| Crystal | Space group | Case | Theory | Minimum phonon wavenumber over q = 0 optical modes and cell-doubling modes (r²SCAN with a dispersion correction) [cm⁻¹] |
|---|---|---|---|---|
| AgI$_{2}$Tl | I4/mcm | - | r2SCAN+rVV10 | 21 |
| NaBaP | P-62m | element: Ba | r2SCAN+rVV10 | 47 |